Computed values

According to TM, tetragonal InTiPt6 [#123] (remark: doubtful: it includes the strain energy of another functional's geometry) has a formation energy of -0.67 eV/atom.